DFT results

We ran r2SCAN+rVV10 on the etch step F2(g) → F (on a further Si) + F (on the site's neighbour Ge and a further Ge), with the surface's Ge-Ge parted (the first reaction of F2 near the Si-Ge back bond of (*Ge)2(*GeF)SiF) on Si0.5Ge0.5(100)-(2×1), with one F on each dimer atom (at a site with one Si that starts bonded to F at 1.59, Ge at 2.38, Ge at 2.39 and Ge at 2.46 Å, 1.22 nm² cell) (remark: one random arrangement of the alloy) and found that its scissile F–F bond length in the transition-state geometry is 1.45 Å.